Substitutional Sc on the Ga site (Sc_{Ga}) in zinc-blende AsGa in F-43m (charge 0, atom: Ga with 4 As at 2.44 to 2.46 Å, 4.0 Å from the defect) was studied in r2SCAN, where its ground-state Bader charge of Ga equals 0.67 e and its change in Ga Bader charge relative to the perfect crystal equals 0.00 e.
Within r2SCAN, the Ga-La pair (Ga_{Hf}–La_{Zr}) in HfO4Zr in Pc (polar orthorhombic phase, Hf and Zr in alternate (001) planes, charge -2, atom: Ga with 6 O at 1.88 to 2.44 Å, part of the defect) is found to have a ground-state Bader charge of Ga of 1.97 e.
A surface Ga atom (bonded to 3 N, and to Co of the adsorbate; 0.1 Å above the adsorbate-free surface's top heavy atom) beside intact adsorbed CoCp(CO)2 on bare GaN (10-10) substrate (θ = 1.01 nm⁻²) was studied in r2SCAN on r2SCAN+rVV10 geometries, where its ground-state Bader charge of Ga equals 1.38 e and its Bader atomic charge q(Ga) in the core-hole final state, hole charge counted equals 1.51 e.
Within r2SCAN on r2SCAN+rVV10 geometries, a surface Ga atom (bonded to 5 O; 1.7 Å below the adsorbate-free surface's top heavy atom) beside reacted B2H6 (split into B2H5 (on O) and H (on Ga)) on bare (010) face of beta-Ga2O3 (θ = 0.73 nm⁻²) (remark: the surface is metastable, as it has a lower form; other products may be lower) is found to have a ground-state Bader charge of Ga of 1.93 e and a Bader atomic charge q(Ga) in the core-hole final state, hole charge counted of 2.31 e.
Within r2SCAN, the vacancy-H pair (V_{P}–H_{i}) in zinc-blende GaP in F-43m (charge +2, atom: Ga with 3 P at 2.29 to 2.30 Å, 2.8 Å from the defect) is found to have a ground-state Bader charge of Ga of 0.76 e and a change in Ga Bader charge relative to the perfect crystal of -0.04 e.